With HSE06, we obtain for CuC2N3 (copper(I) dicyanamide) (Pnma) ((001) in-plane biaxial strain of +1%) (remark: doubtful: it relaxed to a cell whose proportions differ from the given one's by over 8%) a calculated band-gap energy of 4.7 eV.

Calculations on LuRu (Pm-3m) (constrained to the ScRu lattice) with PBEsol yield a calculated band-gap energy of 0.0 eV.

With HSE06, we obtain for AgAsF4 (P4/mmm) a calculated band-gap energy of 3.3 eV.

With HSE12s, we obtain for Mg2SiO4 (magnesium orthosilicate) (P-3m1) (-2.25% [1-100] uniaxial strain, lateral dimensions fixed) a calculated band-gap energy of 7.2 eV. In the lab, unstrained Mg2SiO4 (forsterite, Pnma) shows an optical gap of 7.5 eV (single crystal, onset of absorption, possibly excitonic, band gap may be higher, optical transmission).

Calculations on Sc3RhCu2Ge3 (Amm2) with r²SCAN yield a calculated band-gap energy of 0.0 eV.

With HSE06+D3, we obtain for C26H12F2N2O4 (P21/c) (at 1 GPa) a calculated band-gap energy of 2.4 eV.

With SCAN, we obtain for Al3As2Sb (P-3m1) a calculated band-gap energy of 0.0 eV.

Calculations on LiCa2AgCl6 (R3) with HSEsol yield a calculated band-gap energy of 5.1 eV.

With HSE06, we obtain for CoIn5La (P4/mmm) (strained +2.25% in shear between [100] and [001]) a calculated band-gap energy of 0.0 eV.

With HSEsol, we obtain for Fe5Ga (C2/m) (spins ferromagnetic) a calculated band-gap energy of 0.0 eV.

Calculations on Al2Mo (P6422) with HSE06 yield a calculated band-gap energy of 0.0 eV. Experimentally, Al2Mo (phase not stated) has a band gap of 0 eV (metallic, no gap).

Calculations on Al2InN2P (P3m1) with AM05 yield a calculated band-gap energy of 0.0 eV.